compound & system & method & remark & result \\
\hline
hydroxylated C-type (bixbyite) In2O3(111) with 3.4 bridging OH per square nanometre & etch step *In + *OH + HF(g) + HF(g) → *In-F + HF(g) + H2O(g) (HF turning OH into H2O, with a second HF as the proton's relay), 1.78 nm² cell & RPBE//r2SCAN+rVV10 & not checked against measurements & simultaneous adsorption energy of both reactant molecules (below zero when bound) -0.62 eV; energy of the separated products relative to the separated reactants -0.48 eV; reaction energy from separated reactants to adsorbed products -1.27 eV \\
O vacancy with added H near the interface of amorphous Al2O3 on SnO(001) & 2.7 Å into the SnO from interface 1 & HSE06+D3(BJ) & one site in one model; one charge is only metastable; the passivant doesn't stay bonded at the defect; includes a wider rearrangement of the stack; an unsure charge correction; its depth differs with its charge; this method missed its lab check & defect transition level (+3/+2) above E_V of SnO 1.12 eV; defect transition level (+3/+1) above E_V of SnO 0.97 eV; defect transition level (+1/-1) above E_V of SnO 1.51 eV \\
CHCO adsorbed on Ir(100) & - & rev-vdW-DF2 & - & shortest C-Ir distance (adsorbate C, surface Ir) 2.08 Å; C-H bond length of the adsorbed species 1.10 Å; d_C–C of the adsorbed species 1.48 Å; C-O bond length of the adsorbed species 1.21 Å \\
gaseous GeO & name: germanium monoxide & binary-encounter-Bethe (BEB) theory on G0W0 levels//ωB97X-D3(BJ) & not checked against measurements & σ_ion (total, electron impact, 100 eV) 4.93 Å²; σ_ion (total, electron impact, 200 eV) 3.92 Å²; σ_ion (total, electron impact, 500 eV) 2.31 Å²; σ_ion (total, electron impact, 1000 eV) 1.40 Å² \\
bare diamond(100), with symmetric dimers (2×1) & C atom (bonded to H, N and C) of intact adsorbed pyridine, coverage 0.99 per nm² & PBEsol ΔSCF on r2SCAN+rVV10 geometries & not checked against measurements & core-level C 1s binding-energy shift relative to C bonded to H, N and C in gaseous pyridine -0.37 eV \\
gas-phase ligand exchange CoCl2 + Al(N(CH3)2)3 → Co(N(CH3)2)Cl + Al(N(CH3)2)2Cl & - & PW6B95-D3(BJ)//ωB97X-D3(BJ) & not checked against measurements; the saddle lies below the separated products; part of the path wasn't followed, so the barrier may be higher & transition-state enthalpy at 298 K (relative to the separated reactants, quartet path) -100.8 kJ/mol \\
hydroxyl-terminated monoclinic HfO2 (-111) (terminal OH: 2.3 nm⁻², bridging OH: 2.3 nm⁻², H2O: 2.3 nm⁻²) & O atom (bonded to C; accepting an H bond from O; one of 5 alike) of intact adsorbed Mo(CO)6, coverage 0.76 per nm² & r2SCAN ΔSCF on r2SCAN+rVV10 geometries & its lab check passed, but had no case like this & O 1s binding energy (referenced to the vacuum level of the adsorbate-free surface, calibrated to one measured line) 539.32 eV; XPS chemical shift of O 1s from the substrate component 4.58 eV; O 1s core-level shift excluding final-state screening, relative to the same line of the substrate 3.77 eV; final-state relaxation term in BE(O 1s) − BE(substrate O 1s) 0.81 eV \\
a-WO3 & one H2 molecule & PBE0-D3(BJ) on r2SCAN+rVV10 geometries & not checked against measurements; a learned potential made the glass; its cells are open ones, with large voids; in some cells a structure isn't fully relaxed & solution energy E_sol at the lowest-energy site (gas-phase reference, negative = bound, median over 3 simulation cells) -0.14 eV \\